Simulation summary

* Bi1 Mg1 O6 Sc2 in R3, rhombohedral: r2SCAN bulk modulus K 151 GPa
* Al1 O2 Pd1 in R-3m, rhombohedral: r2SCAN bulk modulus K 207 GPa
* Al2 C1 O1 in R-3m, rhombohedral: r2SCAN bulk modulus K 204 GPa
* Au1 H1 Rb1 in Cmmm, orthorhombic: r²SCAN+rVV10 bulk modulus K 19 GPa
* Y6SiAs2Se3 in C2/m: r2SCAN bulk modulus K 78 GPa
* Ag1 P1 Pt5 in P4/mmm, tetragonal: r2SCAN bulk modulus K 222 GPa
* Al1 Mg1 Sr3 in Cmcm, orthorhombic: r2SCAN bulk modulus K 20 GPa
* Cu1 Ir1 Mg3 in Cmcm, orthorhombic: r2SCAN bulk modulus K 76 GPa
* Ca2ScCrO6 in P21/c: r²SCAN+U bulk modulus K 171 GPa
* Al5 Au1 La1 Ni1 in Imm2, orthorhombic: r2SCAN bulk modulus K 102 GPa
* C13H15NO2 in P-1: r²SCAN+rVV10 bulk modulus K 14 GPa
* Ca1 La2 Sn9 in P4/mmm, tetragonal: r2SCAN bulk modulus K 56 GPa
* Ag1 Al3 La1 in Cmcm, orthorhombic: r2SCAN bulk modulus K 81 GPa
* C<sub>24</sub>H<sub>20</sub>FeN<sub>10</sub>O<sub>2</sub> in P-1, triclinic: r²SCAN+rVV10 bulk modulus K 17 GPa
* Al1 Ge1 V1 in P4/nmm, tetragonal: r2SCAN bulk modulus K 131 GPa
* As2 Mn1 Ru1 in Pmn2<sub>1</sub>, orthorhombic: r2SCAN bulk modulus K 119 GPa
* O6 P1 Pb1 V1 in P2<sub>1</sub>/c, monoclinic: r2SCAN bulk modulus K 79 GPa
* Rb2H7P3O9 in P-1: r2SCAN bulk modulus K 16 GPa
* Au2 Si3 Y3 in Cmcm, orthorhombic: r2SCAN bulk modulus K 103 GPa
* Au9 Cu1 In2 in P4/mmm, tetragonal: r2SCAN bulk modulus K 135 GPa
* K2 O3 Zr1 in Pnma, orthorhombic: r2SCAN bulk modulus K 50 GPa
* YCu9Ag2 in R-3m: r2SCAN bulk modulus K 127 GPa
* Ca1 Sb5 Y4 in Immm, orthorhombic: r²SCAN+rVV10 bulk modulus K 60 GPa
* Li1 O6 Sb1 Te1 in P-31c, trigonal: r2SCAN bulk modulus K 73 GPa